orthorhombic Mo2Hf3Si4 (space group P212121), (031) surface plane by DFT (r2SCAN) => surface energy 2.10 J/m2
monoclinic Al5NiO9 (space group Cc), (010) surface plane by r2SCAN+U => surface energy 2.12 J/m2
TiNiCu2 (space group I4/mmm), (112) surface, no spin by DFT (r2SCAN) => surface energy 1.90 J/m2
cubic Zr3CaN4 (space group Pm-3m), (100) surface plane by DFT (r2SCAN) => surface energy 1.25 J/m2
orthorhombic Hg2MgSe2S (space group Cmc21), (110) surface plane by r2SCAN+rVV10 => surface energy 0.36 J/m2
tetragonal Cu4Os2Ba2As3P2 (space group I4/mmm), (001) surface plane by DFT (r2SCAN) => surface energy 0.70 J/m2
orthorhombic SiBCP (space group Pmm2), (100) surface plane by r2SCAN+rVV10 (remark: may be polar) => surface energy 2.70 J/m2
orthorhombic caesium oxalate (space group Pbam), (211) surface plane by DFT (r2SCAN) => surface energy 0.23 J/m2
OsIrSiP7 (space group P1), (010) surface by DFT (r2SCAN) (remark: may be polar) => surface energy 1.54 J/m2
Co5Pt6Si (space group P-3m1), (0001) surface by DFT (r2SCAN) => surface energy 1.31 J/m2
monoclinic Ti5ScN3 (space group C2/m), (100) surface plane by DFT (r2SCAN) => surface energy 2.42 J/m2
Cu3PSe4 (space group Pmn21), (120) surface by DFT (r2SCAN) => surface energy 0.22 J/m2
Os4ZnAl6Ge (space group P2), (001) surface by DFT (r2SCAN) (remark: may be polar) => surface energy 2.08 J/m2
anhydrite (calcium sulphate) (space group Cmcm), (001) surface plane by DFT (r2SCAN) => surface energy 0.43 J/m2
AcCuSb2 (space group I4/mmm), (116) surface by DFT (PBEsol) => surface energy 0.87 J/m2
orthorhombic WYSbO6 (space group P212121), (021) surface plane by DFT (r2SCAN) (remark: perhaps lowered by a distortion) => surface energy 0.50 J/m2
orthorhombic La2SiSb (space group Cmcm), (101) surface plane by DFT (r2SCAN) => surface energy 0.61 J/m2
orthorhombic Pt3Ta (space group Pmmn), (201) surface plane by DFT (r2SCAN) => surface energy 2.21 J/m2
hexagonal GaWO6H3 (space group P63), (21-30) surface plane by r2SCAN+rVV10 => surface energy 0.79 J/m2
Ir2TeS3 (space group Pnma), (101) surface by r2SCAN+rVV10 => surface energy 0.92 J/m2
4Hb-TaSe2 (space group P63/mmc), (0001) surface by r2SCAN+D4 => surface energy 0.16 J/m2
tetragonal Al4Zn3Zr (space group P4/mmm), (112) surface plane by DFT (r2SCAN) => surface energy 1.06 J/m2
Hf2N2Se (space group P-3m1), (0001) surface by DFT (r2SCAN) => surface energy 0.95 J/m2
half-Heusler NiScSb, (210) surface plane, spin-paired calculation by r2SCAN+rVV10 => surface energy 1.84 J/m2
monoclinic Ga2Hf6Lu4N5 (space group C2/m), (20-1) surface plane by DFT (PBEsol) => surface energy 1.92 J/m2
monoclinic WNb4Sb4O19 (space group Cc), (013) surface plane by DFT (r2SCAN) => surface energy 0.76 J/m2
SnS2 (space group Fd-3m), (100) surface by r2SCAN+rVV10 => surface energy 0.52 J/m2
cubic Ni11Y3 (space group Fm-3m), (100) surface plane by DFT (r2SCAN) => surface energy 1.65 J/m2
Ag2TeO3 (space group P21/c), (100) surface by DFT (r2SCAN) => surface energy 0.27 J/m2
rhombohedral Os3ReTa3Lu (space group R-3m), (21-31) surface plane by DFT (r2SCAN) => surface energy 2.83 J/m2
Ba2SmSbO6 (space group Fm-3m), (111) surface by DFT (r2SCAN) => surface energy 1.54 J/m2
trigonal ScHf2Ge4VSe12 (space group P3), (0001) surface plane by r2SCAN+rVV10 => surface energy 0.15 J/m2